First-principles data

When Ni substituting for Ag in Zr6AuAg [Pm-3] (1 in 4) is calculated with DFT (r2SCAN), the lattice parameter a is 5.509 angstrom, the mean dopant–neighbour distance over the 12 closest atoms is 3.032 angstrom and the volumetric strain based on volume per atom is -0.980 %.